## a-InZnO (In:Zn = 1:1), Zn atom (bonded to 4 O; 3.26 Å from the defect) at an O vacancy with one H 4.1 Å away (charge -1; as H on metal; the missing O was bonded to 2 In and 2 Zn; the metals nearest to the vacant site are Zn at 1.6 Å, In at 1.8 Å, In at 2.5 Å, In at 3.1 Å and Zn at 3.3 Å)
DFT-r2SCAN results
remark: such values missed their lab check; a learned potential made the glass; metals trap two of the electrons, and in HSE06 such forms are almost never as stable as charge +1
C_Q(⁶⁷Zn): 19.6 MHz
asymmetry ηQ of the quadrupole coupling tensor: 0.45

## amorphous Ga-Zn oxide (Ga:Zn = 1:5), O atom (bonded to 4 Zn at 1.96 to 2.00 Å) (the lower in coupling of 2 such), defect-free, quenched sample 4
LAK on r²SCAN geometries results
remark: such values missed their lab check; a learned potential made the glass
¹⁷O QCC (C_Q): -1.56 MHz

## Al3Ir in P63/mmc, free-standing 0.85 nm diameter [2-1-10] nanowire, 16 atoms per repeat, as Al12Ir4, 300 K, current along the wire
PBEsol + non-self-consistent spin-orbit coupling on rescaled r²SCAN geometries results
remark: not checked against measurements; partly reconstructed from the ideal cut
ballistic conductance: 2.95 G₀
ballistic conductance per unit area: 0.399 ×10¹⁵ S/m²
bulk-normalized ballistic conductance per area: 1.49
conductivity relative to bulk at the same constant relaxation time: 0.933

## a-GaZnO (Ga:Zn = 1:1), Zn atom (bonded to 3 O; 3.78 Å from the defect) at an O vacancy (charge +2; the missing O was bonded to 3 Ga; nearest metals Ga at 1.8 Å, Ga at 2.2 Å, Ga at 2.5 Å, Zn at 2.9 Å and Zn at 3.8 Å)
HSE06 on r²SCAN geometries results
remark: such values missed their lab check; a learned potential made the glass; includes a lasting rearrangement of the glass
C_Q(⁶⁷Zn): 49.1 MHz

## monoclinic ZrO2 in P21/c, C on O's site next to Y on Zr's site, charge 0, spin 1/2, on the O site with 3 Zr at a mean 2.09 Å, about C1 symmetry, nucleus: C with 1 O at 1.44 Å, 2 Zr at 2.15 to 2.25 Å and 1 Y at 2.87 Å, part of the defect and with the most spin
DFT-HSE06 results
principal ¹³C hyperfine coupling constant of smallest magnitude: 8.63 MHz
principal ¹³C hyperfine coupling constant of intermediate magnitude: 16.1 MHz
principal ¹³C hyperfine coupling constant of largest magnitude: 199 MHz
core contribution to A_iso(¹³C): -71.2 MHz

## Si vacancy with added 2 H near the interface of pseudomorphic Si0.75Ge0.25 on Si(001), at a depth of 3.4 Å in the Si from interface 1
HISS results
remark: one site in one model; not checked against measurements
binding energy of 2 H relative to free atoms (positive = bound), in charge state +2 before and after: 6.14 eV
binding energy of 2 H relative to free atoms (positive = bound), in charge state +1 before and after: 6.36 eV
binding energy of 2 H relative to free atoms (positive = bound), in charge state -1 before and after: 6.38 eV
binding energy of 2 H relative to free atoms (positive = bound), in charge state -2 before and after: 5.99 eV
Eb relative to 2 isolated H atoms (Eb > 0 if bound), EF at the valence band maximum of Si0.75Ge0.25: 6.36 eV
binding energy vs. 2 free H atoms (bound if > 0), Fermi energy at the conduction-band minimum of Si0.75Ge0.25: 6.14 eV

## initially bare NiAl(110), after adsorbing 17.3 F per nm², 0.92 nm² cell
rev-vdW-DF2//r²SCAN+rVV10 results
remark: a rebuilt layer, which a real surface needn't reach; r2SCAN+rVV10 missed its lab check on level shifts
Δφ vs. the unmodified surface: 0.87 eV

## hexagonal La2O3 in P-3m1, N on O's site next to Si on La's site, charge +3, at a 4-fold site of O, C1 symmetry, local vibrational mode: the 3rd highest of 5, mainly a stretch of O-Si
PBEsol at r²SCAN's lattice results
remark: its lab check passed, but had no case like this
harm. freq.: 828 cm^-1

## post-reactive complex for IrCl3 + SiH2Cl2 → Ir(SiHCl2)Cl2 + HCl (silylation, gas phase), 2S+1 = 3
PBE0-D3(BJ)//ωB97X-D3(BJ) results
remark: not checked against measurements; strong spin-orbit coupling is left out
enthalpy relative to the separated reactants at 298 K: -119.8 kJ/mol

## rhombohedral BaTiO3, Fe in an interstitial position (Fe(i))
DFT-r2SCAN results
remark: a lower state may be missing
unpaired electron number in the q = +4 state: 4
unpaired electron number in the q = +3 state: 3
unpaired electron number in the q = +2 state: 2
unpaired electron number in the q = +1 state: 1
Fe site-projected magnetic moment inside the PAW augmentation sphere, defect charge +4: 2.93 Bohr magnetons
Fe site-projected magnetic moment inside the PAW augmentation sphere, defect charge +3: 2.58 Bohr magnetons

## LiF(100) facet, ligand transfer F* + CH3COOH → CH3COO* + HF, which hands CH3COO to a top Li atom (originally bonded to 5 F), surface area of 1.18 nm² per cell
RPBE//r²SCAN+rVV10 results
remark: not checked against measurements
initial-state adsorption energy E_ads (negative values indicate binding): -0.16 eV

## isolated W adatom on Cu(111) with 25% Co in the top layer
r²SCAN+rVV10 results
remark: this method missed its lab check on metal adatoms; the adatom is metastable, as it's lower once it enters or rearranges the surface; the added element's arrangement is assumed
E_ads (vs. isolated atom, negative = bound): -3.934 eV

## 6-atom Sn cluster on the clean TiSi2 (C54) (001) surface, most stable configuration found, no reaction with the surface
r²SCAN+rVV10 results
remark: this method missed its lab check; rests on an intact structure that is metastable against reacting with the surface; the thin slab distorts; the surface is metastable, as it has a lower form
energy to remove one atom from the cluster as an isolated adatom: -0.01 eV
fragmentation energy into adsorbed clusters of 3 and 3 atoms: 0.22 eV

## polar orthorhombic (Pca21) HfO2 with Ce on 12.5% of the cation sites, clamped to the polar phase's (001) plane at +2% biaxial strain, in its own lowest orientation, one quasi-random Hf28Ce4O64 cell
r²SCAN+rVV10 results
remark: not checked against measurements
shortest pseudocubic lattice parameter: 5.014 Å
length of the middle pseudocubic axis: 5.174 Å
longest pseudocubic lattice parameter: 5.378 Å

## W substituting for Si at the coincidence interface of C54 TiSi2(001) with Ru(0001), substituting on the most open Si site, one solute atom per 0.79 nm², matched at 1:3 surface cells, rotated by 29.9°, Ru strained by 2% and 1.4%, with a the shortest axis and c the longest
DFT-r2SCAN results
remark: not checked against measurements; an idealized interface, with no sites tried inside the Ru
solute segregation energy, referenced to a substitutional site in bulk TiSi2 (negative values favour segregation): -0.17 eV

## a-InGaO (In:Ga = 1:1), O atom (bonded to 2 In and 1 Ga; 2.74 Å from the defect) at interstitial H (charge -1; as H on metal; nearest metals Ga at 1.7 Å, In at 1.8 Å, Ga at 2.7 Å, In at 3.1 Å and Ga at 3.3 Å)
DFT-r2SCAN results
remark: not checked against measurements; a learned potential made the glass; usually not the lowest form at this charge; includes a lasting rearrangement of the glass; without the cell's charged background, about 0.2 eV higher per unit of positive charge; with the core hole its sign may differ
initial-state O 1s core-level shift (CLS) from the mean O binding energy in the defect-free film: -0.16 eV
initial-state contribution to the O 1s binding energy shift, referenced to the same atom with no defect present: 0.05 eV

## CoSi in P213, no. 198, bound N–vacancy pair, with the vacancy on the Co site,, N coordinated by 3 Si and 1 Co
PBEsol on rescaled r²SCAN geometries results
remark: not checked against measurements
ZPE-uncorrected E_bind(N_i–vacancy) with attraction taken as positive: 0.83 eV
Eb(N–vacancy) for interstitial N (positive = bound, incl. r²SCAN ZPE): 0.85 eV

## W in Im-3m, no. 229, interstitial C paired with interstitial O, supercell of 108 sites, d(C–O) = 2.51 Å, 2 host neighbors in common, CN(C–W) = 6, CN(O–W) = 4
DFT-r2SCAN results
remark: not checked against measurements; the interaction reaches far, so further shells and periodic images may matter
binding energy Eb (positive values indicate an attractive interaction): 0.615 eV

## bare (110) surface of GaAs, band of the Ga-N stretch of N bonded to two C and Ga (mixed with the motion of the slab's own bonds; skeletal bend at N bonded to two C and Ga; the lower in wavenumber of 2 such; one mode per cell) at the reacting site after the step SiMe3(NMe2) → SiMe3* + NMe2*, in-plane cell area of 1.4 nm²
DFT-PBEsol results
remark: not checked against measurements; the product may have lower forms; rough, from few k-points
IIR per cell (in-plane, x + y): 3.9 km/mol

## single oxygen vacancy with an added NH unit near the amorphous HfO2/amorphous In2O3 heterointerface, within non-crystalline HfO2, 2.0 Å from interface no. 1
TASK results
remark: one site in one model; a metastable level in HSE06; the passivant doesn't stay bonded at the defect; a nearby site is lower; a lower state of another sort isn't counted; includes a wider rearrangement of the stack; the same calculation in HSE06 missed its lab check
(+5/+4) charge transition level above the VBM of amorphous In2O3: 0.19 eV

## bare tetragonal SrTiO3(001), TiO2-ended, ordered monolayer of the alcohol C8H18O (R-OH → RO* + H*, R = octyl, H* on a surface anion), 3.3 × 10¹⁴ molecules/cm², 1 per cell
BEEF-vdW on rev-vdW-DF2 geometries results
remark: not checked against measurements
average reaction energy per adsorbate (uncoated surface and gas as reference, negative = favourable): -1.73 eV

## reaction Mo((CH3)3CN)2(N(CH3)2)2* → Mo((CH3)3CN)2(N(CH3)2)* + N(CH3)2* on Si-terminated tetragonal MoSi2(112) precovered with 1.8 (CH3)3CN per nm², in-plane cell area 1.65 nm²
optB88-vdW//rev-vdW-DF2 results
remark: the same calculation in rev-vdW-DF2 missed its lab check on clean surfaces' barriers; the barrier may be far too high, as the path may not begin at the reactant's lowest pose; the surface itself rearranges; the layer rearranges into a higher form than its reference, and a lower one may exist
transition-state energy relative to the gas-phase reactant: -0.86 eV

## monoclinic HfO2, complex formed by a missing O atom and a Lu-for-Hf substitution (v(O)–Lu(Hf)), q = +1, 3-fold coordinated O site, host O–Hf bond lengths 2.04–2.14 Å
DFT-r2SCAN results
remark: such values missed their lab check
O 1s initial-state CLS (binding-energy scale, perfect-crystal reference) of one atom at a distance of 5.1 Å from the defect centre: 0.65 eV

## MoF6 on the (321) surface of molybdenum precovered with 10.8 fluorine atoms per nm², in-plane cell area 1.11 nm²
RPBE//rev-vdW-DF2 results
remark: the same calculation in rev-vdW-DF2 missed its lab check on clean surfaces; it may split as it lands
Ead (negative = bound): 0.36 eV

## non-crystalline In–Ga–Zn oxide with [In]:[Ga]:[Zn] = 3:2:1, O atom (bonded to 1 In, 2 Ga and 1 Zn; 3.46 Å from the defect) at an O vacancy (charge 0; the missing O was bonded to 1 In and 2 Ga; nearest metals In at 1.7 Å, Ga at 1.8 Å, Ga at 2.6 Å, Ga at 3.1 Å and In at 3.8 Å)
HSE06 on r²SCAN geometries results
remark: such values missed their lab check; a learned potential made the glass
¹⁷O QCC (C_Q): -2.20 MHz

## single Nb adatom on bare CoSi2(111), ending in a Si-Co-Si trilayer
rev-vdW-DF2 results
remark: the same calculation in r2SCAN+rVV10 missed its lab check on barriers
adatom migration barrier for hopping in the most favorable direction: 2.104 eV

## PtAl2 in Fm-3m, Cu migration by the vacancy mechanism, on Al's site, paired with a vacancy of Al
PBEsol on r²SCAN geometries results
remark: not checked against measurements
impurity–vacancy binding energy (positive if attractive): -0.01 eV

## wurtzite GaN in P63mc, B on Ga's site next to Mn on Ga's site, charge +1, spin 3/2, about C1 symmetry, nucleus: Ga with 4 N at 1.93 to 2.00 Å, 3.25 Å from the atom with the most spin
r²SCAN on HSE06 geometries results
CQ(⁶⁹Ga): 15.7 MHz
atomic spin population (Voronoi partitioning): 0.011 electrons

## uncovered (0001) face of cobalt, surface Co atom (bonded to 9 Co, and to O of the adsorbate; 0.1 Å above the adsorbate-free surface's top heavy atom; one of 2 alike) beside intact adsorbed EtCOOH, 1.19 nm⁻² coverage
r²SCAN ΔSCF on r²SCAN+rVV10 geometries results
remark: its lab check passed, but had no case like this; about the mean of a spin-split line
Co 2p3/2 relative binding energy (substrate line set to zero): -0.17 eV
initial-state part of BE(Co 2p3/2) − BE(substrate Co 2p3/2): -0.20 eV
final-state relaxation term in BE(Co 2p3/2) − BE(substrate Co 2p3/2): 0.03 eV

## a-InZnO (In:Zn = 1:3), Zn atom (bonded to 3 O; to 4 O without the defect; 2.30 Å from the defect) at an O vacancy (charge +2; the missing O was bonded to 1 In and 4 Zn; nearest metals Zn at 2.0 Å, Zn at 2.1 Å, Zn at 2.3 Å, In at 2.4 Å and Zn at 3.0 Å)
DFT-r2SCAN results
remark: such values missed their lab check; a learned potential made the glass; includes a lasting rearrangement of the glass
C_Q(⁶⁷Zn): 49.7 MHz
asymmetry ηQ of the quadrupole coupling tensor: 0.42

## H/Si(110) at 1 ML on top Si sites, with an excess of 1.6 H per nm², recoil ejection of H from the surface, H recoil perpendicular to and away from the surface, outermost site, 1 H–Si surface bond, cell area 1.25 nm², 0 K
RPBE on r²SCAN geometries results
remark: the same calculation in r2SCAN missed its lab check on differences between elements' cohesive energies
unrelaxed binding energy of H (cost of removal as a neutral atom, all atoms fixed): 3.50 eV

## W substituting for one Si atom at a depth of 3.4 Å in Si/Ti-terminated TiSi(210), b < c < a setting
r²SCAN+rVV10 on rescaled rev-vdW-DF2 geometries results
remark: the same calculation in rev-vdW-DF2 missed its lab check on pure metals
substitution energy of W for Si relative to bulk W and bulk Si: 3.34 eV
segregation energy E_seg with respect to the same type of site at a depth of 5.0 Å (negative if this site is favoured): -0.07 eV